Calculated properties

Formula	Symmetry	Case	Functional	Remark	Result
AuSnSb₂	Cmmm	at 1 GPa	rev-vdW-DF2	-	lowest optical phonon frequency at Γ (imaginary shown as negative) 44.03 cm^-1
ZnHgO₂	C2/c	-4.5% biaxial strain in the (001) plane, other dimensions held	DFT-PBEsol	-	lowest optical phonon frequency at Γ (imaginary shown as negative) 39.92 cm^-1
spinel MgV₂O₄	Fd3̄m	+1.6% uniaxial strain along [001]	SevenNet-0 (machine-learned potential)	not the ground state	lowest optical phonon frequency at Γ (imaginary shown as negative) -53.55 cm^-1
PbMg₂ZnSe₄	Pm	on the lattice of PbCd2ZnSe4	DFT-r2SCAN	-	lowest optical phonon frequency at Γ (imaginary shown as negative) 32.07 cm^-1
In₂AlP₂As	I4̄m2	+1.6% biaxial strain in the (001) plane, other dimensions held	PET-OMAD-S+D3(BJ) (machine-learned potential)	-	lowest optical phonon frequency at Γ (imaginary shown as negative) 53.79 cm^-1
Mo₂TaNbC₄	Pmm2	-	MACE-MPA-0 (machine-learned potential)	-	lowest optical phonon frequency at Γ (imaginary shown as negative) -92.00 cm^-1
L12 TiPd₃	Pm3̄m	+1.5% biaxial strain in the (111) plane	AM05	-	lowest optical phonon frequency at Γ (imaginary shown as negative) 133.2 cm^-1
MgRuPb2O6	C2/m	-	DFT-r2SCAN	doubtful	lowest optical phonon frequency at Γ (imaginary shown as negative) 54.41 cm^-1
SrAgBi	I4₁md	at 4 GPa	DFT-r2SCAN	-	lowest optical phonon frequency at Γ (imaginary shown as negative) 20.56 cm^-1
Y2PtAu	P4/mmm	-	HISS	-	lowest optical phonon frequency at Γ (imaginary shown as negative) 61.86 cm^-1
Sr₂Mn₂OSe₂F₂	I4/mmm	-	DFT-r2SCAN	-	lowest optical phonon frequency at Γ (imaginary shown as negative) 63.86 cm^-1
Sr₃AsBr₃	Pm3̄m	-	DFT-r2SCAN	-	lowest optical phonon frequency at Γ (imaginary shown as negative) 34.84 cm^-1; direction-averaged optical dielectric constant 4.231; direction-averaged n(0) 2.057; birefringence (n_e − n_o) 0.000